Calculated properties

| formula | theory | valence band offset Ev(film) − Ev(substrate) [eV] | conduction band offset Ec(film) − Ec(substrate) [eV] |
|---|---|---|---|
| tetragonal GeO2(100) covered by tetragonal MgF2(101) | r2SCAN+rVV10 with HSE06 band edges | -2.79 | 3.09 |
| cubic BaO(100) covered by monoclinic La2SiO5(10-1) | r2SCAN+rVV10 with HSE06 band edges | -1.37 | 1.65 |
| R-3 ZnPtF6(01-12) on R-3m RbLuSe2(10-14) | r2SCAN+rVV10 with HSE06 band edges | -3.12 | -1.50 |
| P42/mnm Bi2MgO6(110) on F-43m GaAs(110) | r2SCAN+rVV10 with HSE06 band edges | -1.47 | -1.70 |